DFT results

According to PET-OMAD-S (machine-learned potential), ordered Mg0.4Cd0.2Zn0.4Se (I-4m2, tetragonal) has an elastic modulus C44 of 24.23 GPa, a Poisson's ratio (Voigt–Reuss–Hill average) of 0.347, a polycrystalline P-wave velocity of 4.121 km s⁻¹, a S-wave velocity of the polycrystalline material of 1.996 km s⁻¹ and a Debye temperature from elastic constants of 228.6 K.
At the MACE-MPA-0 (machine-learned potential) level, Pb6STe5 (P-3m1, trigonal) shows an elastic modulus C44 of 30.47 GPa, a Poisson's ratio (Voigt–Reuss–Hill average) of 0.275, a polycrystalline P-wave velocity of 2.929 km s⁻¹, a S-wave velocity of the polycrystalline material of 1.631 km s⁻¹ and a Debye temperature from elastic constants of 166.9 K.